compound & system & method & remark & stacking energy relative to AbbA BccB [meV per unit cell] & vertical distance between the nearest atomic planes of adjacent layers [Å] \\
\hline
a parallel bilayer of InSe midway between AbbA BccB and AbbA CaaC stacking & at -1% biaxial strain, sites lettered from the bottom, anions in capitals & optB86b-vdW & not checked against measurements; sensitive to the choice of valence shells & 18.66 & 3.167 \\